First-principles data

Calculations on Sn₃Y₂ in P1̄ with r2SCAN yield a nearest-neighbour Sn–Sn distance of 2.90 Å and a nearest-neighbour Y–Sn distance of 3.03 Å.
With r2SCAN, we obtain for K4CdF6 in R-3c a nearest-neighbour Cd–F distance of 2.23 Å and a nearest-neighbour K–F distance of 2.61 Å.
Calculations on MnKH₂BP₂O₉ in P2₁/c with r2SCAN+U yield a nearest-neighbour H–O distance of 0.97 Å, a nearest-neighbour B–O distance of 1.46 Å, a nearest-neighbour P–O distance of 1.50 Å, a nearest-neighbour Mn–O distance of 2.11 Å and a nearest-neighbour K–O distance of 2.62 Å.
Calculations on YSc2Mg8 in C2/m with r2SCAN yield a nearest-neighbour Mg–Mg distance of 2.98 Å, a nearest-neighbour Sc–Mg distance of 3.05 Å and a nearest-neighbour Y–Mg distance of 3.17 Å.